First-principles data

the gas-phase dissociative electron attachment e⁻ + BCl2(PH3) → BCl(PH3)⁻ (rearranged) + Cl | PBE0-D3(BJ)//ωB97X-D3(BJ) (remark: not checked against measurements) | thermodynamic threshold (T = 0 K) 1.33 eV
RhCp(CO)2 adsorbed on Rh(211) | detailed balance with unit sticking on RPBE//rev-vdW-DF2 (remark: the same calculation in rev-vdW-DF2 missed its lab check on binding energies; a bond is so stretched that an adsorbate may be little more than its pieces) | log₁₀ of the desorption rate coefficient in s⁻¹ at 200 °C -9.0 | log₁₀ of the desorption rate coefficient in s⁻¹ at 300 °C -4.2 | log₁₀ of the desorption rate coefficient in s⁻¹ at 400 °C -0.8
amorphous SiO2 with 4.1 OH per nm², reaction O-H* + AlCl3 → O-AlCl2* + HCl, 1.45 nm² cell, gas at 10 Pa | transition-state theory on HSE06-D3(BJ)//r²SCAN+rVV10 (remark: r2SCAN+rVV10 missed its lab check on sticking probabilities; one patch of a glass that a learned potential made; the adsorbed and transition states count from slightly different forms of the surface; the slab has a lower form) | log10 of the net rate per site in s⁻¹ at 150 °C, ignoring competing reactions 3.6 | log10 of the net rate per site in s⁻¹ at 250 °C, ignoring competing reactions 4.3 | log10 of the net rate per site in s⁻¹ at 350 °C, ignoring competing reactions 4.3 | log10 of the net rate per site in s⁻¹ at 450 °C, ignoring competing reactions 4.2
isolated slab with 8 metal-atom layers built from bulk ferroelectric Pca21 Hf0.5Zr0.5O2 in the (110) orientation, polar c axis, alternating Hf and Zr planes, under +3% biaxial strain, clean surfaces | HSE06 on r²SCAN+rVV10 geometries (remark: not checked against measurements; the k-mesh can miss a band edge) | bulk-referenced electron affinity (average of the two surfaces) 1.21 eV
elementary step HCOOH* → COOH* + H* over Mo(110) in the presence of 1.7 adsorbed PhEt molecules per nm², 1.75 nm² cell, PhEt: ethylbenzene | rev-vdW-DF2 (remark: not checked against measurements; the search may have missed a lower arrangement of the layer) | ΔE_rxn (species adsorbed separately) -0.55 eV
gaseous RuH(CO)3⁺, singlet, cation of: tricarbonylhydridoruthenium | ωB97X-D3(BJ) | Ru–H separation 1.530 Å | shortest centre–ligand Ru–C bond distance 1.847 Å | longest Ru–C distance from the central atom to a ligand 1.998 Å | C-Ru-C bond angle (min.) 90 deg | maximum C–Ru–C valence angle 172 deg | minimum C-Ru-H angle 85 deg
amorphous Ta2O5 with 4.7×10¹⁴ OH/cm², reaction O-[C5H13O2Si]* + Hf(NMe2)4 → O-Hf(NMe2)3* + [C5H13O2Si]NMe2 (Hf(NMe2)4 = tetrakis(dimethylamido)hafnium) at a full inhibitor layer of trimethoxy(propyl)silane (bound by Si(nPr)(OMe)3 + H* → SiC5H13O2* + CH4O; 1.6 per nm²), A = 1.27 nm² per cell | rev-vdW-DF2//r²SCAN+rVV10 (remark: not checked against measurements; one patch of a glass that a learned potential made; other bonds change too; the separated products may be too high; the slab has a lower form) | overall reaction energy, separated reactants to separated products 0.07 eV
5-layer stack of WSe2 in AbA BcB CbC BcB CaC stacking, anion positions in capital letters, lowest atomic plane first | rev-vdW-DF2 (remark: not checked against measurements) | theoretical Eg 1.04 eV
w-AlN:Sc with Sc at 41.7% of cation sites, film orientation (0001), 0% biaxial strain, single quasi-random Al28Sc20N48 supercell, mono-domain | GGA-PBEsol (remark: not checked against measurements; functionals disagree widely) | piezoelectric tensor component e33 3.17 C/m²
two-atom system of uncharged Re and Au in free space, energies in the center-of-mass system, classical scattering by the repulsive branch of the lowest state identified | scalar-relativistic Hartree-Fock (remark: not checked against measurements) | transport cross-section σtr at E = 100 eV 5.66 Å² | transport cross-section σtr at E = 300 eV 3.73 Å² | transport cross-section σtr at E = 1000 eV 2.24 Å² | transport cross-section σtr at E = 3000 eV 1.32 Å²
diamond (C), Cl substitutional, q = -1, S = 2/2, without phonon–carrier scattering, n_def = 1×10²⁰ cm⁻³ | r²SCAN + T-matrix and Boltzmann transport (remark: this method missed its lab check on dopants that give free carriers; leaves out scattering by the defect's spin or reorientation) | mean inverse phonon lifetime at 4 THz from defect-induced force-constant changes alone 0.47 ns⁻¹ | mean inverse phonon lifetime at 6 THz from defect-induced force-constant changes alone 2.7 ns⁻¹ | mean inverse phonon lifetime at 8 THz from defect-induced force-constant changes alone 11 ns⁻¹ | mean inverse phonon lifetime at 12 THz from defect-induced force-constant changes alone 160 ns⁻¹ | mean inverse phonon lifetime at 16 THz from defect-induced force-constant changes alone 190 ns⁻¹ | mean inverse phonon lifetime at 24 THz from defect-induced force-constant changes alone 150 ns⁻¹
cluster of 3 Ta atoms on TiN(111) where the next N layer is replaced in full by O, most stable isomer lying flat on the surface | r²SCAN+rVV10 (remark: an idealized termination) | minimum Ta-Ta interatomic distance in the cluster 2.51 Å | nearest-neighbor distance to a surface O atom 1.95 Å | overall charge state of the cluster from Bader charge analysis 2.04 e | net spin magnetization of the cluster by Hirshfeld partitioning 1.8 Bohr magnetons | metal–support adhesion energy of the whole cluster, with the free cluster held in its adsorbed shape (positive if bound) 7.41 eV
N(CH3)3* dissociation to CH3N(CH2)CH3* + H* at the (111) surface of copper | harmonic transition-state theory on RPBE//rev-vdW-DF2 (remark: the reactant is unbound in this method, so this means little) | log10(kf/s⁻¹) at 200 °C 4.7 | log10(kf/s⁻¹) at 300 °C 6.3 | log10(kf/s⁻¹) at 400 °C 7.4
cubic Ta (Im-3m) | r²SCAN (remark: not checked against measurements) | bulk ballistic conductance per unit area along [1-1-1] at 300 K 1.71 ×10¹⁵ S/m²
Cl on O's site in amorphous In-Ga oxide (In:Ga = 2:1), at an O site originally bonded to Ga at 1.85 Å, Ga at 1.87 Å, In at 2.30 Å, Fermi level at the conduction band minimum, against ½Cl2 and ½O2 | HISS (remark: a learned potential made the glass; not checked against measurements; one site in one model; may include the glass's own relaxation; includes a lasting rearrangement of the glass) | E^f (q = -1) 2.71 eV
clean Ge(001)-2×1, strained by +1.5% in its plane, reaction AsH3(g) → AsH2* + H* (dissociative adsorption) at the two atoms of one dimer (bare Ge and bare Ge), 2.64 nm² cell | transition-state theory on rev-vdW-DF2//r²SCAN+rVV10 (remark: r2SCAN+rVV10 missed its lab check on barriers) | decadic logarithm of the rate per available site in 1/s, from the gas phase over the barrier, at 1 Torr and 300 °C 1.4 | decadic logarithm of the rate per available site in 1/s, from the gas phase over the barrier, at 1 Torr and 400 °C 1.5 | decadic logarithm of the rate per available site in 1/s, from the gas phase over the barrier, at 1 Torr and 500 °C 1.7 | lg(k/s⁻¹), adsorbed state → TS, at 300 °C 7.0 | lg(k/s⁻¹), adsorbed state → TS, at 400 °C 7.8 | lg(k/s⁻¹), adsorbed state → TS, at 500 °C 8.4